Calculated properties

Compound, Symmetry, System, Theory, Net spin moment of the cell [μB], Largest spin moment on one atom [μB]
BaSrSe2O8, R-3, "N substituting for O (N_O) (3-fold site), 1 in every 32 substituted", TASK, 1.002, 0.647